1. Al1 Sc1 (space group Pm3̄m), free-standing 0.6 nm diameter [100] nanowire, wire stoichiometry Al₃Sc₂, 5 atoms in the 1D unit cell, temperature 300 K, axial current flow: r²SCAN (remark: not checked against measurements; magnetic here, unlike the bulk, perhaps spuriously; functionals differ widely on its moments; another spin state competes; very sensitive to the Fermi level) ballistic conductance (Fermi level shifted by -0.2 eV) 1.44 G₀, ballistic conductance (Fermi level shifted by -0.1 eV) 1.51 G₀, ballistic conductance (Fermi level shifted by +0.1 eV) 1.80 G₀, ballistic conductance (Fermi level shifted by +0.2 eV) 2.26 G₀
2. Ni (space group Fm-3m), free-standing 0.59 nm diameter [100] nanowire, 9 atoms per repeat, 300 K, current along the wire: r2SCAN on rescaled PBEsol geometries (remark: not checked against measurements) ballistic conductance (Fermi level shifted by -0.2 eV) 3.16 G₀, ballistic conductance (Fermi level shifted by -0.1 eV) 3.88 G₀, ballistic conductance (Fermi level shifted by +0.1 eV) 5.66 G₀, ballistic conductance (Fermi level shifted by +0.2 eV) 6.44 G₀
3. Ni1 Si1 (space group Pnma), free-standing 2.04 nm diameter [010] nanowire, wire stoichiometry Ni₄₆Si₄₆, 92 atoms in the 1D unit cell, temperature 300 K, axial current flow: RPBE on rescaled r2SCAN geometries (remark: not checked against measurements) ballistic conductance 19.2 G₀, ballistic conductance per cross-sectional area 0.441 ×10¹⁵ S/m², ratio to the bulk's ballistic conductance per area 0.782, ratio to the bulk's conductivity (at the same constant relaxation time) 0.343
4. Al1 Cu3 (space group Pmmn), free-standing 0.49 nm diameter [001] nanowire, 7 atoms per axial period (Al₂Cu₅), b longer than a, at 300 K, conduction along the wire axis: RPBE on rescaled r2SCAN geometries (remark: not checked against measurements; partly reconstructed from the ideal cut; run without spin, though it may be magnetic) ballistic conductance 2.89 G₀, ballistic conductance per cross-sectional area 1.13 ×10¹⁵ S/m², ratio to the bulk's ballistic conductance per area 1.21, ratio to the bulk's conductivity (at the same constant relaxation time) 0.663
5. Si2 Zr1 (space group Cmcm), free-standing 0.42 nm diameter [001] nanowire, wire stoichiometry ZrSi₂, 3 atoms in the 1D unit cell, temperature 300 K, axial current flow: RPBE on rescaled r2SCAN geometries (remark: not checked against measurements; another spin state competes) ballistic conductance 1.45 G₀, ballistic conductance per cross-sectional area 0.807 ×10¹⁵ S/m², ratio to the bulk's ballistic conductance per area 2.12, ratio to the bulk's conductivity (at the same constant relaxation time) 1.46, share of the ballistic conductance in the majority spin channel 65 %
6. Rh (space group Fm3̄m), free-standing 1.67 nm diameter [110] nanowire, 43 atoms/cell, 300 K, I ∥ wire axis: PBEsol on rescaled r2SCAN geometries (remark: not checked against measurements; functionals differ widely on its moments) ballistic conductance (Fermi level shifted by -0.2 eV) 46.6 G₀, ballistic conductance (Fermi level shifted by -0.1 eV) 44.8 G₀, ballistic conductance (Fermi level shifted by +0.1 eV) 43.9 G₀, ballistic conductance (Fermi level shifted by +0.2 eV) 44.9 G₀
7. Pd1 Si1 (space group Pnma), free-standing 0.73 nm diameter [100] nanowire, wire stoichiometry Pd₈Si₈, 16 atoms in the 1D unit cell, temperature 300 K, axial current flow: PBEsol + non-self-consistent spin-orbit coupling on rescaled r2SCAN geometries (remark: not checked against measurements; partly reconstructed from the ideal cut) ballistic conductance (Fermi level shifted by -0.2 eV) 3.19 G₀, ballistic conductance (Fermi level shifted by -0.1 eV) 3.11 G₀, ballistic conductance (Fermi level shifted by +0.1 eV) 3.42 G₀, ballistic conductance (Fermi level shifted by +0.2 eV) 2.10 G₀
8. Al3 Hf1 (space group I4/mmm), free-standing 0.47 nm diameter [100] nanowire, D0₂₂ structure, 4 atoms per repeat, Al₃Hf, 300 K, current along the wire axis: r²SCAN (remark: not checked against measurements; magnetic here, unlike the bulk, perhaps spuriously; functionals differ widely on its moments; another spin state competes) ballistic conductance 1.01 G₀, ballistic conductance per cross-sectional area 0.452 ×10¹⁵ S/m², ratio to the bulk's ballistic conductance per area 0.868, ratio to the bulk's conductivity (at the same constant relaxation time) 0.454, share of the ballistic conductance in the majority spin channel 15 %
9. C1 Ta1 (space group Fm3̄m), free-standing 0.42 nm diameter [110] nanowire, wire stoichiometry Ta₂C₂, 4 atoms in the 1D unit cell, temperature 300 K, axial current flow: PBEsol on rescaled r2SCAN geometries (remark: not checked against measurements; gapped, so only thermal carriers conduct and the value is very unsure) ballistic conductance 0.700 G₀, ballistic conductance per cross-sectional area 0.389 ×10¹⁵ S/m², ratio to the bulk's ballistic conductance per area 0.359, ratio to the bulk's conductivity (at the same constant relaxation time) 0.136, share of the ballistic conductance in the majority spin channel 100 %
10. Al3 Cu2 (space group P3̄m1), free-standing 0.43 nm diameter [0001] nanowire, wire stoichiometry Al₃Cu₂, 5 atoms in the 1D unit cell, temperature 300 K, axial current flow: PBEsol on rescaled r2SCAN geometries (remark: not checked against measurements) ballistic conductance (Fermi level shifted by -0.2 eV) 1.02 G₀, ballistic conductance (Fermi level shifted by -0.1 eV) 1.49 G₀, ballistic conductance (Fermi level shifted by +0.1 eV) 1.98 G₀, ballistic conductance (Fermi level shifted by +0.2 eV) 1.57 G₀